double perovskite Cs2KAgF6, element: Ag by r2SCAN+U+V (U and V by linear response) => highest r2SCAN+U+V on-site magnetic moment 0.96 μB